Within GGA-PBE, a Sn-on-In substitution in zincblende indium(III) antimonide (1 in 16) is found to have a lattice constant a of 6.656 Å, a mean distance from the doped site to its 4 nearest neighbours of 2.901 Å and a change in volume per atom of 0.733 %.

ScInO3 (R-3) was studied in LDA, where its volume equals 11.8 Å³/atom.

InGa2Al3As6 (Cm) was studied in PET-OMAD-S (machine-learned potential), where its volume equals 23.7 Å³/atom.

Mg3Zn4S3Se4 (Imm2) was studied in PET-OMAD-S (machine-learned potential), where its energy of formation equals -0.97 eV/atom.